Simulation summary

Within rev-vdW-DF2 with spin-orbit coupling, 2L WS2 (3R, AbA/BcB) (with +2% biaxial strain applied, stacking notation starts at the bottom, capitals mark anions) (remark: not checked against measurements) is found to have an energy difference between the two topmost valence bands at K of 76 meV and an average electrostatic potential at the top-layer atoms relative to the bottom-layer atoms of -66.6 mV. Within rev-vdW-DF2 with spin-orbit coupling, 2L MoSe2 (3R, AbA/BcB) (with +1% biaxial strain applied, stacking notation starts at the bottom, capitals mark anions) (remark: not checked against measurements) is found to have an energy difference between the two topmost valence bands at K of 65 meV and an average electrostatic potential at the top-layer atoms relative to the bottom-layer atoms of -56.1 mV. a parallel bilayer of H-MoTe2 in AbA BcB stacking (at +4% biaxial strain, sites lettered from the bottom, anions in capitals) was studied in rev-vdW-DF2 with spin-orbit coupling (remark: not checked against measurements), where its energy difference between the two topmost valence bands at K equals 91 meV and its average electrostatic potential at the top-layer atoms relative to the bottom-layer atoms equals -74.9 mV. 2L MoS2 (3R, AbA/BcB) (with -2% biaxial strain applied, stacking notation starts at the bottom, capitals mark anions) was studied in HSE06 on r2SCAN+rVV10 geometries (remark: not checked against measurements), where its energy difference between the two topmost valence bands at K equals 48 meV and its average electrostatic potential at the top-layer atoms relative to the bottom-layer atoms equals -42.9 mV.